Calculated properties

[PBEsol] ZrAg2BaTeS2Se [P1]: enthalpy of formation = -0.99 eV/atom
[SevenNet-0 (machine-learned potential)] GaB2NSb2 [P3m1]: V/N = 16.9 Å3/atom